Calculated properties

At the HSE06 with spin-orbit coupling where it matters, at 300 K level, Sr$_4$Bi$_2$O [I4mm] shows a density-of-states mass of the holes in HSE06 of 0.32 mₑ.